Simulation summary

HSE06 gives an As vacancy near the Al2O3/cation-terminated In0.5Ga0.5As(001) interface (1.9 Å into the In0.5Ga0.5As from interface 2, the lower cation-terminated (001) face of In0.5Ga0.5As against Al2O3, at a site bonded to 2 Ga + 2 In) (remark: one site in one model; one charge is only metastable; includes a wider rearrangement of the stack; the defect moves or rebonds away from this site; this method missed its lab check; includes rebonding) a position of the vertical +2 → +1 level above the top of the valence band of In0.5Ga0.5As of 0.78 eV, a reorganization energy in the final charge state, q = +2 → +1 of 0.95 eV and a 1D configuration coordinate offset ΔQ, charge states +2/+1 of 20.9 amu^½ Å.